Calculated properties

At the HSE12s level, RhNi2Cu2Al5 (P4mm) (+0.5% biaxial strain parallel to (001)) shows a DOS within ~0.2 eV of E_F of 0.255 states/eV per atom. At the TASK level, Ba2RuFeS6 (Fm-3m) shows a DOS within ~0.2 eV of E_F of 0.359 states/eV per atom, a spin polarisation of the electronic states near the Fermi level of -60.29 % and a highest spin magnetic moment among all atomic sites of 3.629 Bohr magnetons. According to DFT-r2SCAN, ε-Ti2N (P42/mnm) (-2.4% biaxial strain in the (100) plane) (remark: doubtful: the average over energy may be far from the value at the Fermi level itself, and can even change the other way) has a DOS within ~0.2 eV of E_F of 0.442 states/eV per atom. At the DFT-PBEsol level, SrIrRu (Imma) shows a DOS within ~0.2 eV of E_F of 1.320 states/eV per atom, an arithmetic mean of the Voigt and Reuss shear moduli of 40.48 GPa, a Young's modulus E in the Hill approximation of 111.5 GPa, a Hill-averaged Poisson ratio of 0.377, a longitudinal sound velocity v_l (polycrystalline) of 4.245 km/s and a S-wave velocity of the polycrystalline material of 1.885 km/s. At the WC level, Nb3Au2 (I4/mmm) shows a DOS within ~0.2 eV of E_F of 0.695 states/eV per atom. According to DFT-HSE06, Zr3PdNiCuAl3 (P-6) has a DOS within ~0.2 eV of E_F of 0.422 states/eV per atom. According to PBEsol+SOC, EuCo4Sb3 (P4/mmm) has a DOS within ~0.2 eV of E_F of 1.097 states/eV per atom, a highest spin magnetic moment among all atomic sites of 6.489 Bohr magnetons and a largest single-atom μ_orb (magnitude) of 0.317 Bohr magnetons. At the DFT-PBEsol level, Hf5ZrO3 (R3) shows a DOS within ~0.2 eV of E_F of 0.261 states/eV per atom, an arithmetic mean of the Voigt and Reuss shear moduli of 104.6 GPa, a Young's modulus E in the Hill approximation of 264.3 GPa, a stiffness matrix element C11 of 329.8 GPa, a stiffness matrix element C12 of 105.2 GPa and a stiffness matrix element C13 of 123.1 GPa. According to optPBE-vdW, CoAu4Ni2Cu (P4mm) has a DOS within ~0.2 eV of E_F of 1.093 states/eV per atom, a spin polarisation of the electronic states near the Fermi level of -50.08 % and a highest spin magnetic moment among all atomic sites of 1.792 Bohr magnetons. At the DFT-PBEsol level, Zr2Ta3Cr (R-3m) (-1.2% uniaxial strain parallel to [1-100]) shows a DOS within ~0.2 eV of E_F of 1.544 states/eV per atom, a strain-induced change in total energy of 1.294 meV atom⁻¹ and a uniaxial stress (+ tensile, − compressive) of -1.586 GPa. According to BEEF-vdW, CaInF6 (Fm-3m) (-3% biaxial strain parallel to (001)) (remark: doubtful: the average over energy may be far from the value at the Fermi level itself, and can even change the other way) has a DOS within ~0.2 eV of E_F of 1.757 states/eV per atom. According to DFT-r2SCAN, HfCu4Cd (F-43m) has a DOS within ~0.2 eV of E_F of 0.144 states/eV per atom, an arithmetic mean of the Voigt and Reuss shear moduli of 73.81 GPa, a Young's modulus E in the Hill approximation of 189.8 GPa, a stiffness matrix element C11 of 229.2 GPa, a stiffness matrix element C12 of 107.0 GPa and a stiffness matrix element C44 of 83.72 GPa. At the r²SCAN+rVV10+SOC level, Mo3Ru4Ti (I4/mmm) shows a DOS within ~0.2 eV of E_F of 0.769 states/eV per atom. According to rSCAN, AgPtCuAl5 (P4mm) (+1.5% uniaxial strain parallel to [001]) has a DOS within ~0.2 eV of E_F of 0.277 states/eV per atom. At the r²SCAN+D3(BJ)-ATM level, SrPd2Si2 (P4/nmm) (+2.25% shear strain between [001] and [110]) shows a DOS within ~0.2 eV of E_F of 0.425 states/eV per atom, a strain-induced change in total energy of 1.711 meV atom⁻¹ and a τ_shear of 1.341 GPa. According to OFR2, CoPt2Cu2 (P-3m1) (+1.2% uniaxial strain along [0001]) has a DOS within ~0.2 eV of E_F of 0.757 states/eV per atom, a spin polarisation of the electronic states near the Fermi level of -52.43 % and a highest spin magnetic moment among all atomic sites of 1.913 Bohr magnetons. At the DFT-PBEsol level, Li3In2 (R-3m) (-1% biaxial strain parallel to (0001)) shows a DOS within ~0.2 eV of E_F of 0.202 states/eV per atom, a strain-induced change in total energy of 1.502 meV atom⁻¹ and an average in-plane normal stress (+ tensile, − compressive) of -1.089 GPa. According to DFT-HSE06, a two-dimensional crystal of ordered NbS1.5Te0.5 (uniaxial Δa/a_0 = -0.8%, with a the shortest lattice vector) has a DOS within ~0.2 eV of E_F of 0.417 states/eV per atom, a strain-induced change in total energy of 0.466 meV atom⁻¹ and a uniaxial stress as force per unit width (positive for tension) of -0.557 N/m. According to DFT-PBEsol, FeCo4Ni3 (Pmm2) has a DOS within ~0.2 eV of E_F of 1.052 states/eV per atom, a spin polarisation of the electronic states near the Fermi level of -67.96 %, an arithmetic mean of the Voigt and Reuss shear moduli of 107.8 GPa, a Young's modulus E in the Hill approximation of 280.1 GPa, a highest spin magnetic moment among all atomic sites of 2.488 Bohr magnetons and a Hill-averaged Poisson ratio of 0.299. At the r²SCAN+SOC level, TiPt2Al5 (I4/mmm) (+2.4% uniaxial strain parallel to [100]) shows a DOS within ~0.2 eV of E_F of 0.285 states/eV per atom. According to DFT-HSE06, PuGe2 (P6/mmm) (remark: not the ground state; doubtful: the cell isn't fully relaxed) has a DOS within ~0.2 eV of E_F of 0.507 states/eV per atom, a spin polarisation of the electronic states near the Fermi level of 8.91 % and a highest spin magnetic moment among all atomic sites of 4.929 Bohr magnetons. At the TPSS level, Nb3W4Mo (P4/mmm) (-3% uniaxial strain along [110]) shows a DOS within ~0.2 eV of E_F of 0.473 states/eV per atom, a strain-induced change in total energy of 13.12 meV atom⁻¹ and a uniaxial stress (+ tensile, − compressive) of -8.480 GPa. According to DFT-HSE06, Co2AlSi2 (P-3m1) (under biaxial strain of -3% in the (0001) plane, other dimensions fixed) has a DOS within ~0.2 eV of E_F of 0.188 states/eV per atom. According to SCAN, HfFeAl5 (P4/mmm) (under an applied pressure of 2.5 GPa) has a DOS within ~0.2 eV of E_F of 0.373 states/eV per atom.